First-principles data

tetragonal IrSn4 [I41/acd, #142], after r2SCAN structural relaxation
functional: HSE06 + Boltzmann transport with a constant mean free path
remark: the same calculation in r2SCAN missed its lab check
apparent carrier density from the size of the mean Hall coefficient at 295 K: 3.01 ×10²² cm⁻³
Hall mobility at 295 K per nm of mean free path: 0.891 cm²/(V s)